With r2SCAN+rVV10, we obtain for the (101) surface of CaSn2Bi (Cmcm) a work function of 3.8 eV.
With DFT (r2SCAN), we obtain for the (001) orthorhombic N3 Th2 Ti1 surface (Immm) a work function of 1.8 eV.
Calculations on the (110) tetragonal Mg1 Mn1 N2 surface (I-42d) with DFT (r2SCAN) yield a work function of 4.3 eV.
With DFT (r2SCAN), we obtain for the (10-17) rhombohedral Ba2 P1 surface (R-3m) a work function of 2.2 eV.